| Compound | Space group | Theory | Remark | Heat of formation [eV per atom] |
|---|---|---|---|---|
| ordered SrAgP$_{0.5}$Sb$_{0.5}$ | P$\bar{6}$m2 | N12 | doubtful: it includes the strain energy of another functional's geometry | -0.57 |
| SnSi7C3Ge5 | R3m | r2SCAN+rVV10 | - | 0.32 |
| PtAgRbF$_{6}$ | P312 | DFT (r2SCAN) | - | -1.89 |
| PtRuW$_{2}$ | P4/mmm | PET-OMat-S (machine-learned potential) | - | -0.15 |
| AgRhMg$_{5}$ | P4/mmm | DFT (PBEsol) | - | -0.19 |
| InAu$_{5}$ | P$\bar{6}$2m | DFT (r2SCAN) | - | -0.10 |
| CsSnSbBr6 | P312 | DFT (r2SCAN) | - | -1.16 |
| NbTiMoTe6 | P3m1 | r2SCAN+rVV10 | doubtful: it includes the strain energy of another functional's geometry | -0.50 |